DFT results

tetragonal Al3AgCd4 (P4/mmm) by AM05 => near-Fermi-level density of states (DOS, window half-width ≈ 0.2 eV) 0.346 states/eV per atom
trigonal MoV2O6 (P-31m) by DFT (PBEsol) => near-Fermi-level density of states (DOS, window half-width ≈ 0.2 eV) 0.466 states/eV per atom, spin polarization ratio near the Fermi energy 36.79 %, largest single-site spin moment (m_max) 1.287 μB
CaZn2Ga (R-3m), on the lattice of CaCu2Ga by optB86b-vdW => near-Fermi-level density of states (DOS, window half-width ≈ 0.2 eV) 0.454 states/eV per atom, mean magnitude of the group velocity on the Fermi surface 6.753 10⁵ m/s
orthorhombic Sc4P3S (Cmmm), biaxially strained by -1.6% in the (100) plane by r2SCAN+D3(BJ)-ATM => near-Fermi-level density of states (DOS, window half-width ≈ 0.2 eV) 0.202 states/eV per atom, elastic strain energy 6.893 meV/atom, average of the two in-plane principal stresses (tension taken as positive) -3.874 GPa
cubic InWBa2O6 (Fm-3m) by DFT-LDA => near-Fermi-level density of states (DOS, window half-width ≈ 0.2 eV) 0.745 states/eV per atom
L10 CuAu (P4/mmm), under uniaxial strain of +0.8% in the [110] direction by DFT (PBEsol) => near-Fermi-level density of states (DOS, window half-width ≈ 0.2 eV) 0.299 states/eV per atom, elastic strain energy 0.259 meV/atom, uniaxial tensile stress (negative in compression) 0.535 GPa
rhombohedral GeTiSe3 (R-3) by rev-vdW-DF2 => near-Fermi-level density of states (DOS, window half-width ≈ 0.2 eV) 0.587 states/eV per atom
orthorhombic MnV (Imma) by BLYP => near-Fermi-level density of states (DOS, window half-width ≈ 0.2 eV) 0.745 states/eV per atom, mean magnitude of the group velocity on the Fermi surface 4.207 10⁵ m/s
tetragonal Zn2WZr5 (I4/mmm), biaxially strained by -2% in the (110) plane by r2SCAN meta-GGA => near-Fermi-level density of states (DOS, window half-width ≈ 0.2 eV) 1.052 states/eV per atom, elastic strain energy 0.782 meV/atom, average of the two in-plane principal stresses (tension taken as positive) -0.614 GPa
tetragonal Cu2RuO5 (I4mm) by r2SCAN-L => near-Fermi-level density of states (DOS, window half-width ≈ 0.2 eV) 0.233 states/eV per atom
YCr3Ni2 (P6/mmm) by r2SCAN meta-GGA => near-Fermi-level density of states (DOS, window half-width ≈ 0.2 eV) 1.335 states/eV per atom
tetragonal Ni2PtMn (P4/mmm) by rMS-RPBEl => near-Fermi-level density of states (DOS, window half-width ≈ 0.2 eV) 0.596 states/eV per atom, mean magnitude of the group velocity on the Fermi surface 4.220 10⁵ m/s, spin polarization ratio near the Fermi energy 10.42 %, largest single-site spin moment (m_max) 3.591 μB
monoclinic Sn3GaPt2Ca2 (Cm), at 1 gigapascals by DFT (PBEsol) => near-Fermi-level density of states (DOS, window half-width ≈ 0.2 eV) 0.314 states/eV per atom
monoclinic NiCoC2 (Pm) by r2SCAN meta-GGA => near-Fermi-level density of states (DOS, window half-width ≈ 0.2 eV) 0.704 states/eV per atom, mean magnitude of the group velocity on the Fermi surface 2.594 10⁵ m/s
InAlAsSb (P4/mmm), on the lattice of InGaAsSb by SCAN => near-Fermi-level density of states (DOS, window half-width ≈ 0.2 eV) 0.543 states/eV per atom, mean magnitude of the group velocity on the Fermi surface 7.353 10⁵ m/s
trigonal BAl3AsSb3 (P3m1) by r2SCAN meta-GGA => near-Fermi-level density of states (DOS, window half-width ≈ 0.2 eV) 0.078 states/eV per atom